Crystal  Case  Functional  Remark  Area-normalised count of contacts from film zirconium to electrode tantalum [per nm²]  Shortest Zr(film)–Ta(electrode) distance [Å]  Interatomic distance averaged over Zr(film)···Ta(electrode) contacts [Å]
zero-bias MIM junction of FE Hf0.5Zr0.5O2(001) (Pca2_1) with Ta(110) on both sides  8 cation planes thick, ordered alloy, bcc Ta strained to fit the film, abrupt single-domain model, polarization counted from cubic fluorite, at the interface that the polarization points away from  r2SCAN+rVV10  not checked against measurements  12.6  3.11  3.41